Crystal & Symmetry & System & Method & Remark & Result \\
\hline
MoMn$_{2}$Si & No. 225 & - & r²SCAN+rVV10 & - & density of states within about 0.2 eV of the Fermi energy 0.482 states/eV per atom; average Fermi velocity 2.192 10⁵ m/s \\
Zn$_{6}$InSn & No. 187 & - & r²SCAN+D3(BJ) & doubtful & density of states within about 0.2 eV of the Fermi energy 0.325 states/eV per atom \\
ZrCo$_{2}$P$_{2}$ & No. 164 & external pressure of 4.5 GPa & GGA-PBEsol & - & density of states within about 0.2 eV of the Fermi energy 0.808 states/eV per atom \\
La2PdCuGe2 & P-6m2 & +1.6% uniaxial strain along [1-100] & LDA & - & density of states within about 0.2 eV of the Fermi energy 0.638 states/eV per atom \\
MoAs$_{2}$ & No. 12 & external pressure of 20 GPa & r²SCAN & - & density of states within about 0.2 eV of the Fermi energy 0.247 states/eV per atom; arithmetic mean of the Voigt and Reuss shear moduli 125.0 GPa; modulus of elasticity (Hill average) 319.3 GPa; Poisson's ratio (Voigt–Reuss–Hill average) 0.277; polycrystalline longitudinal sound velocity 6.747 km/s; aggregate shear-wave velocity V$_{S}$ 3.747 km/s \\
Au$_{2}$AgIn$_{2}$Sn & No. 115 & under biaxial strain of -0.75% in the (001) plane & r²SCAN+SOC & - & density of states within about 0.2 eV of the Fermi energy 0.346 states/eV per atom; average in-plane stress (tensile positive) -0.320 GPa \\
HgZnSn$_{2}$Bi$_{4}$ & No. 82 & - & HSE & - & density of states within about 0.2 eV of the Fermi energy 0.051 states/eV per atom \\
Cr$_{2}$CP$_{2}$ & No. 166 & - & rVV10 & - & density of states within about 0.2 eV of the Fermi energy 0.882 states/eV per atom; arithmetic mean of the Voigt and Reuss shear moduli 73.43 GPa; modulus of elasticity (Hill average) 193.2 GPa; Poisson's ratio (Voigt–Reuss–Hill average) 0.315; polycrystalline longitudinal sound velocity 7.223 km/s; aggregate shear-wave velocity V$_{S}$ 3.751 km/s \\